1. adsorbate-free Cu (111) facet, Br atom (in BBr2; bonded to B) of reacted BBr3 (split into BBr2 (on Cu) and Br (on Cu)), surface concentration Γ = 1.14 nm⁻²: RPBE ΔSCF on r2SCAN+rVV10 geometries (remark: not checked against measurements; other products may be lower) Br 3d5/2 binding energy shift relative to Br bonded to B in gas-phase BBr3 (work function of the adsorbate-free surface added) -2.72 eV
2. α-cristobalite SiO2(101) surface with a single-silanol density of 4.9 nm⁻², reaction O-SiMe2(NMe2)* + HCOOH → O-SiMe2(O2CH)* + HNMe2 (co-reactant's ligand exchange; following O-H* + SiMe2(NMe2)2 → O-SiMe2(NMe2)* + HNMe2; the grafted Si is bonded to one O of the surface), in-plane supercell area 1.63 nm²: RPBE//r2SCAN+rVV10 (remark: not checked against measurements) adsorption energy before reaction (negative if bound) 0.06 eV, reaction energy ΔE, separated reactants → separated products -0.57 eV, reaction energy ΔE, separated reactants → adsorbed products (before desorption) -0.14 eV, desorption energy of the gaseous product -0.43 eV
3. low-density non-crystalline InGaZnO4 (mass density 5.53 g/cm³), O atom (bonded to 1 In and 3 Zn; 2.94 Å from the defect) at an O vacancy holding two H (charge 0; as two H on metals; the missing O was bonded to 1 In, 1 Ga and 1 Zn; nearest metals Zn at 2.6 Å, In at 2.6 Å, Ga at 2.7 Å, Zn at 2.9 Å and Zn at 3.2 Å): DFT-r2SCAN (remark: not checked against measurements; a learned potential made the glass; with the core hole its sign may differ) initial-state O 1s core-level binding energy shift relative to the O average in the defect-free film 0.47 eV, initial-state O 1s core-level shift (CLS) from the same atom's binding energy in the pristine structure 0.52 eV
4. amorphous Si3N4 with 4.3 NH2 and 4.3 NH per 100 Å² of surface, reaction [C5HF6O2]* + Ru(tmm)(CO)3 → [C5HF6O2]Ru(tmm)(CO)2* + CO (Ru(tmm)(CO)3 = tricarbonyl(trimethylenemethane)ruthenium) at a full inhibitor layer of hexafluoroacetylacetone (enol) (bound by Hhfac + NH2* → C5HO2F6* + NH3; 1.7 per nm²), at a gas pressure of 10 Pa, in a 1.16 nm² simulation cell: transition-state theory on HSE06-D3(BJ)//r2SCAN+rVV10 (remark: not checked against measurements; its edge-sharing tetrahedra may be unusually reactive; one patch of a glass that a learned potential made; the slab has a lower form; with estimated vibrations) Arrhenius activation energy referenced to the adsorbed state at 250 °C 2.19 eV, log10(k/s⁻¹) from the adsorbed state at 250 °C -7.6, decadic logarithm of the reverse reaction rate constant, k in s⁻¹, at 250 °C 9.4, log10 of the reactive sticking coefficient at 250 °C -22.0
5. C6H6* on Rh(111): optB88-vdW//rev-vdW-DF2 (remark: the same calculation in rev-vdW-DF2 missed its lab check; some starts fell apart, so it may be short-lived) energy of adsorption (negative = exothermic) -2.21 eV, formation energy referenced to gas-phase CH4 and H2 4.07 eV
6. Sc2O3 (amorphous), reaction Sc-O + H2O → Sc-OH + H-O of one molecule with one Sc-O bond, for one 2.02 Å Sc–O bond chosen for its low-energy transition state, attacked Sc coordinated by 6 O, leaving O by 3 Sc, Sc–O–Sc angles 98° and 123° to that bond: r2SCAN on r2SCAN+rVV10 geometries (remark: the same calculation in r2SCAN+rVV10 missed its lab check on reaction energies; a learned potential made the glass; other bonds change too; the search is unsure in glasses with a metal; the attacked bond doesn't fully break) energy of the product minus that of the free molecule plus the empty glass -0.50 eV
7. Ru(cyclo[CH2CHCHCHCHCH])(cymene) adsorbed on Ru(0001), cymene: p-cymene: rev-vdW-DF2 total net Bader charge summed over the adsorbate atoms -0.90 e, adsorption-induced work function shift Δφ for a surface area of 1.59 nm² per adsorbate -1.42 eV, highest harmonic vibrational frequency of the adsorbate 3074 cm-1
8. HfZrO4 (hafnium zirconium oxide) (P-1), substitutional C on the Hf site, ordered phase of the alloy: DFT-HSE06 (remark: this charge state isn't settled) nearest-neighbour distance dNN of C (neighbour: O), charge +4 1.26 Å, off-center distance of the C dopant, charge state +4 1.25 Å, nearest-neighbour distance dNN of C (neighbour: O), charge +2 1.27 Å, off-center distance of the C dopant, charge state +2 1.33 Å, nearest-neighbour distance dNN of C (neighbour: O), charge +1 1.27 Å, off-center distance of the C dopant, charge state +1 1.32 Å
9. WS2 (2H polytype, P63/mmc) containing 3.7×10²⁰ V atoms per cm³ on 2% of its W lattice sites, bulk layered material, ordered neutral dopants, lattice constants fixed at pristine r2SCAN+rVV10 values, SOC neglected: r2SCAN on r2SCAN+rVV10 geometries (remark: not checked against measurements) valence-band shift ΔEv relative to the undoped crystal, aligned at the host cores 0.052 eV, spectral weight PKm(k) of the valence band edge state 97 %, V character of the VBM 4.7 %, ΔEC on doping (host-core aligned) 0.021 eV, unfolded spectral weight of the conduction band minimum 99 %, V character at the bottom of the conduction band 2.0 %
10. a free-standing (010) film of 6 cation layers cut from antipolar orthorhombic (Pbca) HfO2, indexed on a 10.0 × 5.2 × 5.0 Å cell, bare: one-shot HSE06 on r2SCAN+rVV10 orbitals and geometries (remark: not checked against measurements; the k-mesh can miss a band edge) E_vac − E_VBM averaged over both surfaces 9.09 eV, average electron affinity (EA) of the top and bottom surfaces 3.83 eV, calculated bandgap energy (counting any surface states) 5.26 eV
11. p(2×1)-O/Mo(110) (0.5 ML, threefold hollow), N atom (in C2H6N; bonded to 2 C, and to 2 Mo of the surface) of reacted ZrCp(NMe2)3 (split into C9H17N2Zr (on Mo and O) and C2H6N (on Mo)), surface concentration Γ = 0.89 nm⁻²: PBEsol ΔSCF on r2SCAN+rVV10 geometries (remark: not checked against measurements; other products may be lower) N 1s binding energy shift relative to N bonded to 2 C and Zr in gas-phase CpZr(NMe2)3, with the work function of the adsorbate-free surface added 0.53 eV
12. amorphous indium gallium zinc oxide with an atomic ratio of In:Ga:Zn = 1:3:2, Ga atom (bonded to 4 O; 2.71 Å from the defect) at an O vacancy holding two H (charge 0; as two H on metals; the missing O was bonded to 1 In, 1 Ga and 2 Zn; nearest metals Zn at 1.7 Å, Ga at 1.9 Å, Zn at 2.3 Å, In at 2.4 Å and Zn at 3.5 Å): DFT-r2SCAN (remark: such values missed their lab check; a learned potential made the glass) ⁷¹Ga NMR quadrupolar coupling parameter C_Q -20.3 MHz, quadrupolar asymmetry 0.77
13. InSb (indium antimonide) (F-43m), antiphase domain boundary on (110), laterally shifted from the ideal geometry, 3% out-of-plane tension, constant-stress work term included: DFT-r2SCAN expansion normal to the fault plane 0.036 Å
14. clean NiSi(010) (Pnma setting, b the shortest axis), F atom (in F5Mo; bonded to Mo, and to Ni of the surface) of reacted MoF6 (split into F4Mo (on Ni and Si) and 2 × F (on Si)), surface concentration Γ = 0.89 nm⁻²: r2SCAN ΔSCF on r2SCAN+rVV10 geometries (remark: not checked against measurements; the thin slab distorts; the surface is metastable, as it has a lower form; other products may be lower) F 1s binding energy shift relative to F bonded to Mo in gas-phase MoF6 (work function of the adsorbate-free surface added) -4.48 eV, initial-state contribution to the F 1s core-level shift relative to F bonded to Mo in gas-phase MoF6, with the work function of the adsorbate-free surface added -1.48 eV, final-state term of ΔBE(F 1s) vs. F bonded to Mo in gas-phase MoF6, after adding the work function Φ of the adsorbate-free surface -3.00 eV
15. adsorbate-free Ir (111) facet, Hf atom (in C6H18HfN3; bonded to 3 N, and to 3 Ir of the surface) of the adsorbed product of the step Hf(NMe2)4 → Hf(NMe2)3* + NMe2*, surface concentration Γ = 0.98 nm⁻²: RPBE ΔSCF on r2SCAN+rVV10 geometries (remark: not checked against measurements; the product may have lower forms; less sure for a transition metal in a compound) core-level Hf 4f7/2 binding-energy shift (relative to Hf bonded to 4 N in gaseous Hf(NMe2)4, after adding the adsorbate-free surface's work function) 0.28 eV
16. wurtzite AlN (P63mc), substitutional Hf on the Al site, [defect] = 1×10²⁰ cm⁻³, q = +1, ignoring scattering from mobile carriers: HSE06 (partly with r2SCAN force constants) + T-matrix and Boltzmann transport (remark: the same calculation in r2SCAN missed its lab check on dopants that give free carriers; the defect's scattering is probably a little low) mean phonon scattering rate at 2 THz due solely to defect-induced IFC changes 0.44 ns⁻¹, mean phonon scattering rate at 3 THz due solely to defect-induced IFC changes 2.6 ns⁻¹, mean phonon scattering rate at 4 THz due solely to defect-induced IFC changes 10 ns⁻¹, mean phonon scattering rate at 6 THz due solely to defect-induced IFC changes 79 ns⁻¹, mean phonon scattering rate at 8 THz due solely to defect-induced IFC changes 54 ns⁻¹, mean phonon scattering rate at 12 THz due solely to defect-induced IFC changes 24 ns⁻¹
17. Al/Ni-terminated NiAl(110) with one Al atom 2.1 Å below the surface replaced by Sn: rev-vdW-DF2 (remark: this method missed its lab check on pure metals) substitution energy E_sub (Sn from solid α-Sn, Al to solid Al) 1.54 eV, segregation energy relative to the equivalent site 4.2 Å below the surface (negative if this site is favored) -0.05 eV
18. 4H-SiC, substitutional P on the C site adjacent to a C vacancy defect, 4H polytype, charge +2, spin 1/2, on the quasi-cubic site of C and the quasi-cubic site of C, about C1 symmetry, nucleus: C with 4 Si at 1.85 to 1.90 Å, 3.68 Å from the atom with the most spin, mean of 2 alike: PBEsol on HSE06 geometries isotropic HFCC for ¹³C 11.4 MHz, dipolar part of the ¹³C hyperfine interaction, (A∥ − A_iso)/2 2.79 MHz, Voronoi spin population of the atom 0.029 electrons
19. rutile SnO2, substitutional Mo on the Sn site, charge state +2, free-carrier scattering neglected, defect concentration 1 × 10²⁰ cm⁻³, directionally averaged: r2SCAN + T-matrix and Boltzmann transport (remark: this method missed its lab check on dopants that give free carriers; the change in the bonds probably reaches beyond the atoms calculated) lattice thermal conductivity κL at 300 K in the mass-only approximation for defect scattering 46.3 W/mK
20. wz-Al0.75Sc0.25N with Si and compensating vacancies on 6.25% and 2.08% of the cation lattice sites, respectively, (0001) film, εxx = εyy = +1%, single SQS cell (Al32Sc12Si3N48): r2SCAN+rVV10 (remark: not checked against measurements) a 3.244 Å, lattice parameter c 4.942 Å
21. Ca-doped polar orthorhombic HfO2 (Pca2₁) with Ca on 6.25% of cation sites and charge-compensating vacancies on 3.12% of O sites, (001) layer strained biaxially by -2%, random alloy modelled by a single Hf30Ca2O62 SQS, no domain walls, long axis as 1 and polarization direction as 3, fluorite taken as the nonpolar reference: r2SCAN+rVV10 (remark: not checked against measurements) stiffness tensor element c11 426 GPa, stiffness tensor element c22 383 GPa, stiffness tensor element c33 415 GPa, stiffness tensor element c23 148 GPa, stiffness tensor element c13 144 GPa, stiffness tensor element c12 194 GPa
22. gas-phase ion-pair formation e⁻ + Si(iBu)F3 → SiF3⁻ + iBu⁺ (rearranged) + e⁻: r2SCAN-D4//ωB97X-D3(BJ) (remark: not checked against measurements) thermochemical threshold Eth(0 K) 8.20 eV
23. electron-impact ion-pair formation from gas-phase BH(NH3) producing BH⁻ and NH3⁺: r2SCAN-D4//ωB97X-D3(BJ) (remark: not checked against measurements; a ground state's spin is unsure) thermochemical threshold Eth(0 K) 10.55 eV
24. an isolated pair of neutral F and W atoms, lowest electronic state found, spin-unrestricted: scalar-relativistic r2SCAN net number of unpaired electrons at 0.2 Å 1, net number of unpaired electrons at 0.25 Å 1, net number of unpaired electrons at 0.3 Å 1, net number of unpaired electrons at 0.35 Å 1, net number of unpaired electrons at 0.4 Å 1, net number of unpaired electrons at 0.45 Å 1